Calculated properties

NaAu$_{2}$Si (space group Pnma)
functional: r2SCAN meta-GGA
V/N: 18.7 A^3/atom

NaNb$_{6}$Se$_{8}$ (space group P$\bar{3}$)
functional: r²SCAN+rVV10
E$_{f}$: -1.05 eV per atom

Cs$_{2}$CdTe$_{2}$ (space group Ibam)
functional: r²SCAN+rVV10
net spin moment: 0.00 Bohr magnetons per atom

Ba$_{7}$Sr$_{8}$LuO$_{2}$(O$_{2}$)$_{15}$ (space group P1)
functional: r²SCAN0
calculated bandgap: 4.44 eV

Fe$_{8}$Ga (space group I4/mmm), (110) facet
functional: BEEF-vdW, on RPBE's structures
O adsorption energy (BEEF-vdW): -0.84 eV

NdNi2Al5 (space group Immm)
functional: r2SCAN meta-GGA
V/N: 16.6 A^3/atom

P2S7 (space group P21/c)
functional: HSE06 hybrid DFT
calculated bandgap: 2.96 eV

BaSrNiWO$_{6}$ (space group F$\bar{4}$3m), neutral O vacancy, O-rich conditions
functional: r²SCAN+U
defect formation enthalpy ΔH$_{f}$: 5.62 eV

Al2SeO6 (space group Pnnm)
functional: r2SCAN meta-GGA
depth of the electron polaron state below the conduction band minimum: 2.48 eV
energy gain on self-trapping of an excess electron: 1.11 eV

Fe$_{5}$Co$_{4}$ (space group I4/mmm)
functional: r2SCAN meta-GGA
shear modulus G: 110 GPa
elastic modulus (E): 280 GPa

La$_{2}$BiN (space group P4/nmm), (001) facet
functional: r²SCAN+rVV10
vacuum work function: 3.61 eV

KCu$_{3}$Se$_{2}$ (space group C2/m)
functional: r2SCAN meta-GGA
E$_{f}$: -0.52 eV per atom

As2Te2S (space group R-3m), interstitial Li
functional: the study of a defect (r²SCAN+rVV10, against HSE06's band edges)
defect formation energy for a midgap Fermi level, minimized over the allowed atomic chemical potentials: 1.07 eV
interstitial formation energy at mid-gap (elemental reference): -1.16 eV

Sc$_{2}$TiN$_{3}$ (space group P$\bar{3}$m1)
functional: r2SCAN meta-GGA
A({0001})/A$_{total}$ from the Wulff construction: 0.0 %

alpha2-Ti$_{3}$Ga, spin polarisation off
functional: r2SCAN meta-GGA
D$_{calc}$: 5.48 g/cc
cohesive energy: 4.57 eV per atom
Fermi-level density of states: 0.603 per eV per atom

SrSmGa$_{3}$O$_{7}$ (space group Cmm2)
functional: HSE06 hybrid DFT
D$_{calc}$: 5.51 g/cc
signed distance to the hull of all other phases (positive above): 9 meV per atom

Ca4As2S (space group I4/mmm)
functional: HSE06 hybrid DFT
net spin moment: 0.00 Bohr magnetons per atom

TaSn (space group P2$_{1}$3)
functional: r2SCAN meta-GGA
shear modulus G: 47 GPa
elastic modulus (E): 129 GPa

Cu6TaNbTe8 (space group P-4m2), (001) surface
functional: the study of adsorption in HSE06 (starting from r²SCAN+rVV10's structures)
remark: on one of two sides that nearly tie
oxygen adsorption energy calculated with the HSE06 hybrid functional: 1.53 eV
sulfur adsorption energy calculated with the HSE06 hybrid functional: 0.59 eV
HSE06 adsorption energy of O relative to that of S: 0.94 eV

Pd$_{8}$Si$_{2}$P (space group C2/m)
functional: r2SCAN meta-GGA
D$_{calc}$: 9.87 g/cc
signed distance to the hull of all other phases (positive above): 16 meV per atom
cohesive energy: 4.71 eV per atom
Fermi-level density of states: 0.30 per eV per atom

NaHf4N5 (space group Immm)
functional: r2SCAN meta-GGA
bulk modulus: 230 GPa

NdCoGa (space group Pnma), interstitial H
functional: r2SCAN meta-GGA
remark: 4f moments left out
binding energy of an extra hydrogen atom to the host lattice: 0.19 eV
partial atomic volume of a single added H atom: 1.8 Å³
change in total magnetization of the cell upon insertion of one H atom: 0.20 μ_B

shandite-type Co$_{3}$InSnS$_{2}$
functional: r²SCAN+rVV10
calculated bandgap: 0.23 eV

BeSnP2 (space group I-42d), Bi on Sn's site
functional: the study of a defect (r²SCAN, against HSE06's band edges)
defect formation energy for a midgap Fermi level, minimized over the allowed atomic chemical potentials: 1.70 eV

CeNBr (space group P4/nmm), interstitial Zn
functional: the study of a defect (r²SCAN, against HSE06's band edges, with one trapped carrier's self-interaction removed)
defect formation energy for a midgap Fermi level, minimized over the allowed atomic chemical potentials: 0.53 eV
interstitial formation energy at mid-gap (elemental reference): 0.53 eV

rosiaite-type CaSb$_{2}$O$_{6}$
functional: HSE06 hybrid DFT
calculated minimum direct energy gap: 5.12 eV

Cr3Si-type Mo$_{3}$Pt, (211) facet
functional: r²SCAN+rVV10
surface energy: 3.17 J m-2

TiTc2Sb (space group Fm-3m), (210) surface
functional: r2SCAN meta-GGA
vacuum work function: 4.16 eV

defect chalcopyrite ZnIn$_{2}$Te$_{4}$, (001) facet
functional: the study of adsorption in HSE06 (starting from r²SCAN+rVV10's structures)
oxygen adsorption energy calculated with the HSE06 hybrid functional: 2.00 eV
sulfur adsorption energy calculated with the HSE06 hybrid functional: 0.68 eV
HSE06 adsorption energy of O relative to that of S: 1.32 eV

Li$_{10}$Zn$_{4}$O$_{9}$ (space group P4$_{2}$/nmc)
functional: r2SCAN meta-GGA
V/N: 9.4 A^3/atom

ordered Mg$_{0.5}$Zn$_{0.5}$SnAs$_{2}$ (space group I$\bar{4}$), Be interstitial
functional: the study of a defect (r²SCAN+rVV10, against HSE06's band edges)
defect formation energy for a midgap Fermi level, minimized over the allowed atomic chemical potentials: 1.99 eV
interstitial formation energy at mid-gap (elemental reference): 1.43 eV

W2O4(PO4) (space group P212121)
functional: r²SCAN+rVV10
bulk modulus: 72 GPa